Simulation summary

MgCuAl in Imma, #74
functional: r²SCAN
resistivity times mean free path along worst axis: 16.8 ×10⁻¹⁶ Ω m²

Co$_{2}$AuTa$_{4}$Se$_{12}$ in C2/m, #12
functional: r2SCAN+rVV10
resistivity times mean free path along worst axis: 193 ×10⁻¹⁶ Ω m²

Sr3In2Ge2 in Immm
functional: r²SCAN
resistivity times mean free path along worst axis: 352 ×10⁻¹⁶ Ω m²

NbV$_{5}$Ru$_{6}$ in Cmmm, #65
functional: r²SCAN
resistivity times mean free path along worst axis: 10.5 ×10⁻¹⁶ Ω m²
spin polarisation of current: 2 %